Calculated properties

Task: estimate the r²SCAN+U+rVV10 shifted to the HSE06 gap result for KFe2Br8 (C2/m).
Answer: α_dir(589 nm) 5.5 per μm

Task: estimate the r²SCAN+rVV10 shifted to the HSE06 gap result for FrRuS2 (Immm).
Answer: α_dir(589 nm) 19 per μm

Q: What does r²SCAN+rVV10 shifted to the HSE06 gap give for triclinic C32H32N2O4S4 (P-1)?
A: The α_dir(589 nm) is 21 per μm.

Q: What does r²SCAN shifted to the HSE06 gap give for monoclinic Na3PdCr2S6 (C2/m)?
A: The α_dir(589 nm) is 10 per μm.

Q: What does r²SCAN+U shifted to the HSE06 gap give for monoclinic Ag3FeF7 (Cm)?
A: The α_dir(589 nm) is 17 per μm.

Task: estimate the r²SCAN shifted to the HSE06 gap result for tetragonal K2AgAuF6 (I4/mmm).
Answer: α_dir(589 nm) 34 per μm

Q: What does r²SCAN+rVV10 shifted to the HSE06 gap give for triclinic K(O2)4 (P1)?
A: The α_dir(589 nm) is 14 per μm.

Q: What does r²SCAN shifted to the HSE06 gap give for orthorhombic Sr2MgRhO5 (Cmc2_1)?
A: The α_dir(589 nm) is 16 per μm.

Q: What does r²SCAN+rVV10 shifted to the HSE06 gap give for monoclinic GeS (P2_1/m)?
A: The α_dir(589 nm) is 30 per μm.

Task: estimate the r²SCAN shifted to the HSE06 gap result for Ba2PaOsO8 (P-1).
Answer: α_dir(589 nm) 11 per μm

Task: estimate the r²SCAN shifted to the HSE06 gap result for monoclinic Ba8Ni6N7 (C2/c).
Answer: α_dir(589 nm) 31 per μm

Task: estimate the r²SCAN+U shifted to the HSE06 gap result for CrTa2O6 (P21/c).
Answer: α_dir(589 nm) 30 per μm

Task: estimate the r²SCAN+rVV10 shifted to the HSE06 gap result for BaSb (P-6m2).
Answer: α_dir(589 nm) 43 per μm

Q: What does r²SCAN+rVV10 shifted to the HSE06 gap give for monoclinic Ba2Bi2O2Te3 (C2/m)?
A: The α_dir(589 nm) is 18 per μm.

Q: What does r²SCAN shifted to the HSE06 gap give for CaAg(SeO3)2 (C2/c)?
A: The α_dir(589 nm) is 22 per μm and the ideal solar cell efficiency for a 0.5 μm thick absorber with direct absorption only is 14.2 %.

Q: What does r²SCAN+rVV10 shifted to the HSE06 gap give for ThOI (R-3m)?
A: The α_dir(589 nm) is 17 per μm.